Computed values

[DFT-PBEsol] rhenium telluride (ReTe2) in Pa-3, (110) surface, 9.2 Å thick film: work function = 4.56 eV